## InGaZnO4 (amorphous), In atom (neighbours O at 2.11, 2.17, 2.20, 2.32 and 2.40 Å; H at 1.82 Å; nearest metal Ga at 3.04 Å; 1.82 Å from the defect) at an O vacancy holding one H (charge -1; as H on metal; the missing O was bonded to 2 In and 1 Ga; nearest metals In at 1.9 Å, In at 2.5 Å, Ga at 3.1 Å, Ga at 3.7 Å and Ga at 3.8 Å)
r²SCAN results
remark: such values missed their lab check, which had only other elements; a learned potential made the glass; it may ionize in a larger cell; metals trap two of the electrons, and in HSE06 such forms are almost never as stable as charge +1
¹¹⁵In C_Q: 358 MHz
electric field gradient asymmetry parameter: 0.61